Calculated properties

* SrPu3Br8 in R-3m: r2SCAN+rVV10 magnetisation 0.51 T, spin polarisation at Fermi level 100 %
* Y2PtSi3 in P6/mmm, (10-10) surface, ending in half a plane of Y over 2 Si: DFT (r2SCAN) surface energy 1.65 J/m²